{"compound": "Al8S3Se5", "space_group": "Cm, #8", "method": "r2SCAN+D3(BJ)", "mean atomic volume [Å³/atom]": 24}
{"compound": "C2HfNb", "space_group": "P4/mmm, #123", "method": "revTPSS", "mean atomic volume [Å³/atom]": 12}
{"compound": "As2Ga4PSb", "space_group": "P3m1, #156", "method": "optB88-vdW", "mean atomic volume [Å³/atom]": 25}
{"compound": "GeNiPd", "space_group": "P-62m, #189", "method": "PBE", "mean atomic volume [Å³/atom]": 14}
{"compound": "TaNbP2", "space_group": "Cm", "method": "PET-OMAD-S (machine-learned potential)", "mean atomic volume [Å³/atom]": 16}
{"compound": "CdMgSSe", "space_group": "P3m1", "method": "r2SCAN", "mean atomic volume [Å³/atom]": 26}
{"compound": "Ba2O6RuSn", "space_group": "P4/mmm, #123", "method": "PBE", "mean atomic volume [Å³/atom]": 14}
{"compound": "BF2NaO3Zn2", "space_group": "C2, #5", "system": "at 5 GPa", "method": "r2SCAN", "mean atomic volume [Å³/atom]": 11}